MgO(100) covered by TiRe(100), lattice match 2 | r²SCAN+rVV10 | minimum atom–atom distance between film and substrate 2.23 Å | interface dipole Δ 2.39 eV
KZnF3(100) covered by Al(100) | r²SCAN+rVV10 | minimum atom–atom distance between film and substrate 2.20 Å | interface dipole Δ 0.389 eV
P4/mmm FePt(100) on P42/nmc ZrO2(100) | r²SCAN+rVV10 | minimum atom–atom distance between film and substrate 2.11 Å | interface dipole Δ 1.13 eV
InSe(0001) (P6_3/mmc) covered by Mn5Ge3(0001) | r²SCAN+rVV10 | minimum atom–atom distance between film and substrate 2.58 Å | interface dipole Δ -1.49 eV
hexagonal BN(0001) covered by IrO2(110) | r²SCAN+rVV10 | minimum atom–atom distance between film and substrate 1.61 Å | interface dipole Δ 0.505 eV
ZnO(11-20) covered by Ir(100) | r²SCAN+rVV10 | minimum atom–atom distance between film and substrate 2.15 Å | interface dipole Δ 0.997 eV
P63/mmc NiSb(10-11) on P21/c HfO2(111) | r²SCAN+rVV10 | minimum atom–atom distance between film and substrate 1.89 Å | interface dipole Δ 0.226 eV
ZnSe(111)A covered by Rh(111) | r²SCAN+rVV10 | minimum atom–atom distance between film and substrate 2.32 Å | interface dipole Δ -0.207 eV
Cu2O(110) covered by KCl(110) | r²SCAN+rVV10 | minimum atom–atom distance between film and substrate 2.15 Å
ZnGa2O4(100) covered by LiF(100), lattice match 2 | r²SCAN+rVV10 | minimum atom–atom distance between film and substrate 1.89 Å | interface dipole Δ -1.04 eV
monoclinic HfO2(10-1) covered by HfSiS(001) | r²SCAN+rVV10 | minimum atom–atom distance between film and substrate 2.21 Å | interface dipole Δ 0.383 eV
Cmc21 Si2N2O(010) on I-42d SiO2(101) | r²SCAN+rVV10 | minimum atom–atom distance between film and substrate 1.63 Å
Im-3m Mo(110) on R-3c Al2O3(01-12), fit 2 | r²SCAN+rVV10 | minimum atom–atom distance between film and substrate 2.15 Å | interface dipole Δ 0.996 eV
CaO(100) covered by NbSi2(0001) | r²SCAN+rVV10 | minimum atom–atom distance between film and substrate 2.10 Å | interface dipole Δ 2.79 eV
MgB9N(10-11) covered by IrO2(101) | r²SCAN+rVV10 | minimum atom–atom distance between film and substrate 1.42 Å | interface dipole Δ 0.466 eV
Li2S(111) covered by Y3Ge4(001) | r²SCAN+rVV10 | minimum atom–atom distance between film and substrate 2.58 Å | interface dipole Δ 0.966 eV
ScAl3N4(010) [wurtzite (11-20)] covered by ZrRh3(110) | r²SCAN+rVV10 | minimum atom–atom distance between film and substrate 2.08 Å | interface dipole Δ 0.946 eV
BaSnO3(110) covered by TiC(100), lattice match 3 | r²SCAN+rVV10 | minimum atom–atom distance between film and substrate 1.39 Å | interface dipole Δ -0.0652 eV
monoclinic ZrO2(11-1) covered by Co2AlSi2(11-20) | r²SCAN+rVV10 | minimum atom–atom distance between film and substrate 1.77 Å | interface dipole Δ 1.06 eV
Zn2SnO4(010) [spinel (110)] covered by TaSb2(20-1) | r²SCAN+rVV10 | minimum atom–atom distance between film and substrate 1.83 Å | interface dipole Δ 0.686 eV
tetragonal ZrO2(101) covered by YH2(111) | r²SCAN+rVV10 | minimum atom–atom distance between film and substrate 2.14 Å | interface dipole Δ -0.572 eV
SiO2(001) (P4_12_12) covered by SrS(100) | r²SCAN+rVV10 | minimum atom–atom distance between film and substrate 2.09 Å
rhombohedral Al2O3(0001) covered by Ir(111) | r²SCAN+rVV10 | minimum atom–atom distance between film and substrate 2.46 Å | interface dipole Δ 1.81 eV
Na2S(111) covered by Hf(0001) | r²SCAN+rVV10 | minimum atom–atom distance between film and substrate 2.65 Å | interface dipole Δ 3.43 eV